{"compound": "Co2CuMo", "space_group": "I4/mmm", "method": "r2SCAN", "bulk modulus [GPa]": 259}